Computed values

1. PtAlCu2 [I-4m2]: DFT-PBE formation energy -0.51 eV per atom
2. FO3Rb [R3m]: SevenNet-l3i5+D3(BJ) (machine-learned potential) formation energy -0.32 eV per atom
3. Sr4TeO3 [Pm-3m]: DFT-PBE formation energy -1.90 eV per atom
4. Pt2Si [I4/mmm]: DFT-PBE formation energy -0.71 eV per atom [experimental value: formation enthalpy = -213 kJ/mol, or -0.737 eV/atom (298 K)]